HSE06 hybrid DFT gives ClISi (No. 12) a calculated energy band gap of 2.04 eV.
HSE06 hybrid DFT gives CrF3Na3O3 (No. 1) a calculated energy band gap of 3.94 eV.